DFT results

crystal & system & method & remark & energy relative to 0.5 rutile TiO2 + 0.5 rutile GeO2 [meV per formula unit] \\
\hline
a (001) superlattice of rutile TiO2 and GeO2 & 1 and 1 cation planes in turn, stress-free & HSE06 on r2SCAN+rVV10 geometries & not checked against measurements & 25.9 \\